Computed values

[ωB97X-D3(BJ)] gaseous Ir(MeCp)(cod)⁺, doublet, cation of: (1,5-cyclooctadiene)(methylcyclopentadienyl)iridium: shortest Ir-C distance (center to ligand) = 2.169 Å, longest Ir-C distance (center to ligand) = 2.260 Å, MeCp-Ir-cod angle = 163 degrees
[ωB97X-D3(BJ)] gaseous Ir(EtCp), name: (ethylcyclopentadienyl)iridium: shortest Ir-C distance (center to ligand) = 2.091 Å, longest Ir-C distance (center to ligand) = 2.316 Å
[ωB97X-D3(BJ)] gaseous IrCp(thf)⁻, quartet, in loosely held pieces, anion of: (cyclopentadienyl)(tetrahydrofuran)iridium (remark: a ground state's spin is unsure): shortest Ir-C distance = 2.265 Å, Ir-O distance = 4.501 Å
[ωB97X-D3(BJ)] gaseous IrMe(CO)⁻, doublet, anion of: carbonyl(methyl)iridium: shortest Ir-C distance (center to ligand) = 1.821 Å, longest Ir-C distance (center to ligand) = 2.143 Å, C-Ir-C angle = 179 degrees
[ωB97X-D3(BJ)] gaseous IrCp(chd), name: (1,3-cyclohexadiene)(cyclopentadienyl)iridium: shortest Ir-C distance (center to ligand) = 2.106 Å, longest Ir-C distance (center to ligand) = 2.268 Å, Cp-Ir-chd angle = 175 degrees
[ωB97X-D3(BJ)] gaseous Ir(allyl)(CO), name: (allyl)(carbonyl)iridium: shortest Ir-C distance (center to ligand) = 1.863 Å, longest Ir-C distance (center to ligand) = 2.204 Å, C-Ir-allyl angle = 132 degrees
[ωB97X-D3(BJ)] gaseous IrMe(CO)4⁻, doublet, anion of: tetracarbonyl(methyl)iridium: shortest Ir-C distance (center to ligand) = 1.909 Å, longest Ir-C distance (center to ligand) = 2.192 Å, smallest C-Ir-C angle = 87 degrees, largest C-Ir-C angle = 179 degrees
[ωB97X-D3(BJ)] gaseous IrCp(NCMe), name: (acetonitrile)(cyclopentadienyl)iridium: shortest Ir-C distance (center to ligand) = 2.177 Å, longest Ir-C distance (center to ligand) = 2.283 Å, Ir-N distance = 1.976 Å, Cp-Ir-N angle = 147 degrees
[ωB97X-D3(BJ)] gaseous IrCp(C2H4)(CO)⁻, doublet, anion of: carbonyl(cyclopentadienyl)(ethylene)iridium (remark: the ion is at best metastable): shortest Ir-C distance (center to ligand) = 1.916 Å, longest Ir-C distance (center to ligand) = 2.416 Å, C-Ir-C2H4 angle = 89 degrees, C-Ir-Cp angle = 131 degrees, C2H4-Ir-Cp angle = 140 degrees
[ωB97X-D3(BJ)] gaseous Ir(C4H6)⁻, singlet, anion of: (butadiene)iridium: shortest Ir-C distance (center to ligand) = 1.999 Å, longest Ir-C distance (center to ligand) = 2.858 Å